DFT results

crystal; symmetry; theory; mean Bader basin volume (Ca) [Å³]; mean Bader basin volume (La) [Å³]; mean Bader basin volume (Sn) [Å³]
Ca2LaSn; P4/mmm; DFT (r2SCAN); 18.2; 35.3; 54.8